First-principles data

| compound | space group | case | theory | result |
|---|---|---|---|---|
| C15 CaPd2 | Fd-3m | (100) surface, ending in half a plane of Pd over Ca | r²SCAN | Δz of surface Pd (positive away from the slab center) -0.17 Å |
| tetragonal Fe₂LaSi₂ (101) | I4/mmm | Si-terminated, with Fe beneath | r²SCAN | Δz of surface Si (positive away from the slab center) -0.03 Å |
| orthorhombic In₂Sc₅Te₂ (110) | Cmce | terminated by half a layer of Sc, with Sc and In beneath | r²SCAN | Δz of surface Sc (positive away from the slab center) -0.19 Å |
| hexagonal AgLaO₂ (10-10) | P6₃/mmc | AgO₂-terminated, with 2 La beneath | r²SCAN | Δz of surface Ag (positive away from the slab center) -0.28 Å; Δz of surface O (positive away from the slab center) -0.24 Å |
| tetragonal Fe₂LaGe₂ (101) | I4/mmm | Ge-terminated, with Fe beneath | r²SCAN | Δz of surface Ge (positive away from the slab center) -0.12 Å |
| Chevrel phase Mo₆TmSe₈ (10-11) | - | terminated by half a layer of Tm, with Se beneath | r²SCAN | Δz of surface Tm (positive away from the slab center) -1.85 Å |
| NdRhSi2 | Cmcm | (010) surface, ending in Si over Nd | r²SCAN | Δz of surface Si (positive away from the slab center) -0.13 Å |
| double perovskite RuDySr₂O₆ (010) | - | O-terminated, with O and Sr beneath | r²SCAN | Δz of surface O (positive away from the slab center) -0.35 Å |
| monoclinic Al₃Ho₂Si₂ (001) | C2/m | terminated by half a layer of Al, with Al and Ho beneath | r²SCAN | Δz of surface Al (positive away from the slab center) -0.06 Å |
| triclinic Sr₂Sn(Se₄)(OH)₆·6H₂O (1-10) | P-1 | terminated by H (out of OH₃), with O, H, Sr, OH₂ (out of OH₃) and 2 O beneath | r2SCAN+rVV10 | Δz of surface H (positive away from the slab center) -1.05 Å |
| cubic perovskite strontium molybdate(IV) | - | (210) surface plane, terminated by half a layer of SrO, with MoO₂ beneath | r²SCAN | Δz of surface Sr (positive away from the slab center) -0.28 Å; Δz of surface O (positive away from the slab center) -0.12 Å |
| orthorhombic PdNi₂Fe₃ (131) | Cmmm | PdNi2Fe3-terminated, with PdNi2Fe3 beneath | r²SCAN | Δz of surface Fe (positive away from the slab center) -0.01 Å; Δz of surface Ni (positive away from the slab center) -0.10 Å; Δz of surface Pd (positive away from the slab center) 0.05 Å |
| K3FeO4 | Pnma | (001) surface, ending in K2O over O | r2SCAN+U | Δz of surface O (positive away from the slab center) 0.08 Å |
| tetragonal Ag₂NdGe₂ (103) | I4/mmm | Ag-terminated, with Ge beneath | r²SCAN | Δz of surface Ag (positive away from the slab center) -0.31 Å |
| orthorhombic AlInCaS₄ (001) | Cmcm | terminated by half a layer of Ca, with S beneath | r²SCAN | Δz of surface Ca (positive away from the slab center) -0.31 Å |
| β-La2WO6 | P212121 | (001) surface, ending in O over O and 2 O | r²SCAN | Δz of surface O (positive away from the slab center) -0.15 Å |